DFT results

r2SCAN meta-GGA predicts that NbTiS4 [No. 51] (remark: only rough, in a semimetal) has a ratio of the second-greatest to the greatest of the three principal plasma energies of 0.80.

r2SCAN meta-GGA predicts that HgSr2Na2 [No. 129] has a ratio of the second-greatest to the greatest of the three principal plasma energies of 0.85.

r2SCAN meta-GGA predicts that Sr4NiAu [P21/c] has a ratio of the second-greatest to the greatest of the three principal plasma energies of 0.96, a mean ε2 of the transitions between bands from 800 to 2500 nm of 29.1, a mean absorption of a small sphere in water from 700 to 1350 nm of 8.7 μm² per μm³ and a mean absorption of a small sphere in water from 400 to 700 nm of 46.0 μm² per μm³.

r²SCAN+rVV10 predicts that ZrHSe [No. 187] has a ratio of the second-greatest to the greatest of the three principal plasma energies of 0.89.

DFT (PBEsol) gives RhSi [Pnma] (wavelength: 800, thickness: 10) a ratio of the second-greatest to the greatest of the three principal plasma energies of 0.72, a reflectance at 800 nm of 41 %, a plasmonic quality −ε1/ε2 at 800 nm of 0.00, a lightness L* of 74, a redness a* of -2 and a yellowness b* of -3.

r²SCAN+rVV10 gives BiAc2SbO2 [No. 115] a ratio of the second-greatest to the greatest of the three principal plasma energies of 1.

r²SCAN+rVV10 predicts that zinc blende HgTe (remark: only rough, in a semimetal) has a ratio of the second-greatest to the greatest of the three principal plasma energies of 1.

r2SCAN meta-GGA gives ordered PdIn0.5Al0.5 [No. 225] a ratio of the second-greatest to the greatest of the three principal plasma energies of 1.

r²SCAN+rVV10 gives SnCa2 [No. 194] (remark: only rough, in a semimetal) a ratio of the second-greatest to the greatest of the three principal plasma energies of 0.94.

r2SCAN meta-GGA gives AlMgLi2 [No. 216] a ratio of the second-greatest to the greatest of the three principal plasma energies of 1.

r2SCAN meta-GGA predicts that CuNaSb [No. 216] has a ratio of the second-greatest to the greatest of the three principal plasma energies of 1.